DFT results

* Cs₃IO₅(101) surface [P4/nmm, tetragonal]: r2SCAN meta-GGA surface energy per unit area 0.2 J/m2